At the r2SCAN+rVV10 on rev-vdW-DF2 geometries level, an ordered monolayer of the phosphonic acid C4H11O3P (R-PO(OH)2 → RPO3* + H2, R = butyl) on bare Au(111) (4.58 molecules per nm², 1 per cell) (remark: not checked against measurements; without the herringbone reconstruction) shows an energy change per molecule on reaction of the gas with the uncoated surface (negative if energy is released) of 0.96 eV and a Φ$_{bare}$ of 5.25 eV.